Computed values

Crystal	Case	Method	Remark	Result
m-HfO₂	Mg_{Hf}–Ta_{Hf} pair, charge 0, spin 1/2, about C1 symmetry, nucleus: O with 3 Hf at 2.04 to 2.18 Å, 2.73 Å from the atom with the most spin	DD-PBE0 on HSE06 geometries	this charge is never the stable one	isotropic part of the ¹⁷O hyperfine tensor -9.36 MHz; ¹⁷O dipolar hyperfine coupling T (A∥ = a_iso + 2T) -8.07 MHz; ¹⁷O quadrupole coupling constant 1.28 MHz; Voronoi atomic spin population ρ 0.045 electrons
sapphire (Al₂O₃)	Ta_{Al} defect, charge -1, spin 3/2, about C3 symmetry, nucleus: O with 4 Al at 1.85 to 2.00 Å, 3.23 Å from the atom with the most spin, mean of 3 alike	hybrid DFT (HSE06)	-	isotropic part of the ¹⁷O hyperfine tensor -1.90 MHz; ¹⁷O dipolar hyperfine coupling T (A∥ = a_iso + 2T) -0.51 MHz; ¹⁷O quadrupole coupling constant 2.29 MHz; asymmetry parameter of the electric-field-gradient (EFG) tensor 0.47; Voronoi atomic spin population ρ 0.016 electrons; s contribution to the site's PAW-sphere spin magnetisation 0.001 electrons